Computed values

With HSE06@PBE, we obtain for the quartz-type GeO2(0001) surface (slab thickness = 9.6 Å) a calculated bandgap of 5.30 eV. Experimentally, bulk GeO2 (hexagonal, quartz type, P3121) has a band gap of 6.6 eV.

Calculations on the ZnRu2Ge(110) surface (space group P4/mmm, no. 123) (slab thickness = 4.2 Å) with r2SCAN+rVV10 yield a calculated bandgap of 0.00 eV.

With LAK, we obtain for ordered Ge0.5Si0.5O2 (space group C2, no. 5) a calculated smallest direct gap of 5.297 eV.

Calculations on the (100) surface of SrCu2O3 (space group Pmmn) (6.0 Å film) with r²SCAN (remark: doubtful) yield a calculated bandgap of 0.00 eV.

Calculations on a neutral P-on-Ga antisite in GaAlP2 (space group P3m1) (36-atom cell, from the pure elements) with PBEsol yield a defect formation energy of 2.48 eV.

With SevenNet-0 (machine-learned potential), we obtain for Al3Ag (space group C2/m, no. 12) (remark: doubtful: it relaxed to a cell whose proportions differ from the given one's by over 8%) a ΔH_f of 0.00 eV/atom.

Calculations on a free-standing 2D crystal of TlI (space group Cmcm, no. 63) (1-layer slab) with rev-vdW-DF2 yield an ionization energy of 5.38 eV. When TlI (Cmcm) is measured, the ionisation energy is 5.6 eV (p-type).

Calculations on a sheet of AlBN2 with rSCAN yield an electron affinity (EA) of 1.74 eV.

Calculations on the (0001) surface of alpha-Al2O3 (space group R-3c) (6.6 Å film) with PBEsol+D3(BJ) yield an electron affinity (EA) of 2.02 eV. In experiments on Al2O3 (phase not stated), the electron affinity is 1.92 eV.

With PET-OMAD-S (machine-learned potential), we obtain for the (11-20) surface of Nb2CN (space group P-6m2) (8.9 Å film) a γ_surf of 2.72 J/m².

With PET-OMAD-S (machine-learned potential), we obtain for the (11-20) surface of PtSeTe (space group P3m1) (5.9 Å film) a γ_surf of 0.83 J/m².

With PBEsol, we obtain for a neutral interstitial N atom in CuAlTi2 (space group P4/mmm, no. 123) (32 atoms per supercell) a largest displacement of a host atom of 0.100 Å.

With MACE-MPA-0 (machine-learned potential), we obtain for BaCaH4Ge2O8 (space group I-4) (remark: doubtful: the cell and its end members may not have kept one structure) an alloy formation enthalpy from the I-42d parent compounds BaH2GeO4 and CaH2GeO4 of 23.90 meV/atom.

Calculations on LaSi2NbO8 (space group I-4m2, no. 119) with PBE (remark: doubtful: it includes the strain energy of another functional's geometry) yield a ΔH_f of -2.72 eV/atom.

Calculations on the neutral Nb vacancy in NbTa2C3 (space group P-3m1, no. 164) (24 atoms per supercell) with r2SCAN+SOC yield an electronic density of states near the Fermi level (within about 0.4 eV) of 0.265 states/eV per atom.

Calculations on a neutral native Bi interstitial in Bi2ScSbTe6 (space group Cm, no. 8) (30 atoms per supercell) with r²SCAN yield a calculated HOMO-LUMO gap of 0.000 eV.

Calculations on ScLuSiGeO7 (space group P1, no. 1) with PBE yield an average distance from Ge to its 4 nearest neighbors of 1.762 Å.

With GLLB-SC, we obtain for CdZn2Mg3Te6 (space group P31m, no. 157) a direction-averaged hole mass m_h (harmonic mean) of 0.347 m_e.

Calculations on Zr4Ca4S7O5 (space group P1, no. 1) with PBE yield a ΔH_f of -2.31 eV/atom.

Calculations on Zn3P2 (space group Ia-3) with r²SCAN yield a lattice constant a of 11.34 Å.

Calculations on a neutral Si-on-Sn antisite in SnSi7 (space group P-43m) (32-atom cell, Sn-rich) with PBE yield a defect formation energy of -0.71 eV.

Calculations on VS2 (space group P-3m1, no. 164) with LDA yield an electronic density of states near the Fermi level (within about 0.2 eV) of 0.683 states/eV per atom and a mean magnitude of the group velocity on the Fermi surface of 3.442 10⁵ m/s.

Calculations on a free-standing 2D crystal of CdCaI4 (space group P2/m, no. 10) (1-layer slab) with r2SCAN+rVV10 yield an ionization energy of 6.87 eV.

Calculations on substitutional P on the Se site in SiSe2 (space group C2/c, no. 15) (on 1 of 24 sublattice sites) with PBE+D3(BJ) yield a ΔE_sub of 1.62 eV.

With RPBE, we obtain for GeSiCSn (space group P3m1, no. 156) an electronic density of states near the Fermi level (within about 0.2 eV) of 0.054 states/eV per atom.

Calculations on a neutral native Mn interstitial in Ga4Mn (space group Im-3m, no. 229) (30 atoms per supercell) with PBE yield a largest displacement of a host atom of 0.059 Å.

Calculations on ordered In0.2Al0.8P0.5As0.5 (space group Cm, no. 8) with PBEsol yield an electron effective mass of 0.34 m_e.

Calculations on the (100) surface of PdNiSi2 (space group Pmn21) (8.5 Å film) with PET-OMat-S (machine-learned potential) yield a γ_surf of 1.36 J/m².

Calculations on the CuAgS(010) surface (space group Cmcm, no. 63) (slab thickness = 3.4 Å) with PBE yield an electron affinity (EA) of 4.02 eV.

Calculations on the B20 NiSi(001) surface (slab thickness = 4.5 Å) with PBEsol yield a γ_surf of 1.20 J/m².

With PBEsol, we obtain for substitutional S on the As site (site 5 of 6) in AlGa4InAs6 (space group P3m1, no. 156) (dopant: S, 4.17%) a lattice constant a of 4.069 Å, a c lattice constant of 19.99 Å, a ⟨d⟩ from the doped site to its 4 NNs of 2.512 Å and a lattice volume change on a per-atom basis of 0.381 %.

Calculations on ordered MgCd0.5Zn0.5SO (space group Pm, no. 6) with revTPSS yield a ΔH_f of -1.43 eV/atom.